A surface Pt atom (bonded to 9 Pt, and to Al of the adsorbate; 0.1 Å above the adsorbate-free surface's top heavy atom; one of 2 alike) beside the adsorbed product of the step AlCl3 → AlCl2* + Cl* on bare Pt(111) slab (adsorbed at a surface density of 0.94 × 10¹⁴ per cm²) was studied in r2SCAN on r2SCAN+rVV10 geometries (remark: the program warned about the relaxation's electronic state; the product may have lower forms), where its Pt Bader charge (ground state) equals -0.48 e and its atoms-in-molecules (AIM) charge on Pt with the core vacancy present and its charge counted equals -0.36 e.
platinum interstitial in amorphous Si2N2O (q = 0, cell-to-cell mean) was studied in r²SCAN (remark: a learned potential made the glass), where its Q_Bader(Pt) at the saddle point of the migration path equals -0.25 e, its total spin moment at the transition state (TS) of the hop equals 0.0 μ_B, its nearest-neighbor distance of Pt at the transition state of migration equals 2.05 Å and its deformation energy of the glass at the diffusion transition state equals 1.88 eV.